First-principles data

Compound; Space group; Functional; Permittivity at 633 nm (ε1); Permittivity at 633 nm (ε2)
LaAlSn; No. 109; r2SCAN; 2.6; 13